Computed values

[r2SCAN] MnRh4Zn3 [Pmmm]: energy of the FM state above the lowest magnetic order (collinear or noncollinear) = 0.0 meV per magnetic atom
[r2SCAN+U] NiRbAsO4 [R-3]: energy of the FM state above the lowest magnetic order (collinear or noncollinear) = 5 meV per magnetic atom